Computed values

DFT-HSE06 run on GaAs, Cl interstitial defect (Cl_i), μi = μi(pure element) for every species (remark: a lower state may be missing; not checked against measurements) finished: formation energy with Fermi level in mid gap = 1.99 eV, most stable charge with Fermi level in mid gap = 1 e, formation energy with Fermi level at valence band top (charge +1) = 1.31 eV, formation energy with Fermi level at valence band top (charge -1) = 3.31 eV
r2SCAN with HSE06 band edges run on GaN, substitutional C on the Ga site (C_Ga), μi = μi(pure element) for every species (remark: not checked against measurements) finished: formation energy with Fermi level in mid gap = 4.52 eV, most stable charge with Fermi level in mid gap = 1 e
r2SCAN with HSE06 band edges run on ZrO2 (P42/nmc), substitutional K on the Zr site (K_Zr), μi = μi(pure element) for every species (remark: not checked against measurements) finished: formation energy with Fermi level in mid gap = 8.15 eV, most stable charge with Fermi level in mid gap = -3 e
r2SCAN+rVV10 with HSE06 band edges run on InAs, Fe interstitial defect (Fe_i), μi = μi(pure element) for every species (remark: a lower state may be missing; not checked against measurements) finished: formation energy with Fermi level in mid gap = 1.54 eV, most stable charge with Fermi level in mid gap = 2 e
rev-vdW-DF2 with HSE06 band edges run on A-type La2O3, substitutional Sc on the La site (Sc_La), μi = μi(pure element) for every species (remark: not checked against measurements) finished: formation energy with Fermi level in mid gap = 0.34 eV, most stable charge with Fermi level in mid gap = 0.00 e
rev-vdW-DF2 with HSE06 band edges run on t-HfO2, substitutional Mg on the Hf site (Mg_Hf), μi = μi(pure element) for every species (remark: not checked against measurements) finished: formation energy with Fermi level in mid gap = 3.11 eV, most stable charge with Fermi level in mid gap = -2 e
r2SCAN with HSE06 band edges run on trigonal LiNbO3, substitutional Si on the O site (Si_O), μi = μi(pure element) for every species (remark: an unsure finite-size correction; not checked against measurements) finished: formation energy with Fermi level in mid gap = -1.80 eV, most stable charge with Fermi level in mid gap = 6 e
rev-vdW-DF2 with HSE06 band edges run on 2H-WS2 (P63/mmc), substitutional Er on the W site (Er_W), μi = μi(pure element) for every species (remark: the guest's 4f shell is frozen; not checked against measurements) finished: formation energy with Fermi level in mid gap = 0.03 eV, most stable charge with Fermi level in mid gap = -1 e
DFT-HSE06 run on Ge, substitutional Mg atom (Mg_Ge), μi = μi(pure element) for every species (remark: an unsure finite-size correction; not checked against measurements) finished: formation energy with Fermi level in mid gap = 1.50 eV, most stable charge with Fermi level in mid gap = -1 e, formation energy with Fermi level at valence band top (charge 0) = 1.70 eV, formation energy with Fermi level at valence band top (charge -1) = 1.89 eV, formation energy with Fermi level at valence band top (charge -2) = 2.29 eV
r2SCAN with HSE06 band edges run on zinc-blende CdS, substitutional Sb on the Cd site (Sb_Cd), μi = μi(pure element) for every species (remark: not checked against measurements) finished: formation energy with Fermi level in mid gap = 1.85 eV, most stable charge with Fermi level in mid gap = 1 e
DFT-HSE06 run on ordered Hf0.5Zr0.5O2 (P-1), substitutional Sb on the Hf site (Sb_Hf), ordered compound, μi set to the pure elements (remark: a hybrid suits this metal reservoir poorly; not checked against measurements) finished: formation energy with Fermi level in mid gap = 7.50 eV, most stable charge with Fermi level in mid gap = 1 e, formation energy with Fermi level at valence band top (charge +1) = 4.77 eV, formation energy with Fermi level at valence band top (charge -1) = 11.17 eV
DFT-HSE06 run on tetragonal PbTiO3 (P4mm), substitutional Si on the Ti site (Si_Ti), μi = μi(pure element) for every species (remark: a hybrid suits this metal reservoir poorly; not checked against measurements) finished: formation energy with Fermi level in mid gap = 2.42 eV, most stable charge with Fermi level in mid gap = 0.00 e, formation energy with Fermi level at valence band top (charge 0) = 2.42 eV